Computed values

r²SCAN+rVV10 predicts that the potassium cerium uranium telluride K3Ce3UTe8 (space group R-3m) has a formation energy of -1.5 eV atom⁻¹.
r²SCAN+rVV10 predicts that La2GeI2 (space group P-3m1) has a formation energy of -1.5 eV atom⁻¹.
DFT (r2SCAN) predicts that rhombohedral SrIr$_2$PdGa$_4$ (space group R-3m, #166) has a formation energy of -0.6 eV atom⁻¹.
DFT (r2SCAN) predicts that cubic Cs$_2$AgIrF$_6$ (space group Fm-3m, #225) has a formation energy of -2.2 eV atom⁻¹.
DFT (r2SCAN) gives orthorhombic MnCu$_{14}$In (space group Amm2, #38) a formation energy of 0.0 eV atom⁻¹.
DFT (r2SCAN) gives tetragonal Ba$_2$LaAg$_3$O$_6$ (space group P4/mmm, #123) a formation energy of -1.8 eV atom⁻¹.
DFT (r2SCAN) gives tetragonal Sr$_2$Pa$_2$O$_5$Se$_2$ (space group I4/mmm, #139) a formation energy of -3.3 eV atom⁻¹.
DFT (r2SCAN) gives Sc3Ru3Sn2Si (space group P-62m) a formation energy of -0.8 eV atom⁻¹.
DFT (r2SCAN) gives monoclinic Ag$_2$Zn$_4$Ga$_5$ (space group C2/m, #12) a formation energy of 0.1 eV atom⁻¹.
r²SCAN+U predicts that MgTi2O4 (space group P1) has a formation energy of -3.1 eV atom⁻¹.
DFT (r2SCAN) gives tetragonal TiNi$_2$Ru (space group P4/mmm, #123) a formation energy of -0.4 eV atom⁻¹.
DFT (r2SCAN) predicts that tetragonal V$_2$Ru (space group I4/mmm, #139) has a formation energy of -0.4 eV atom⁻¹.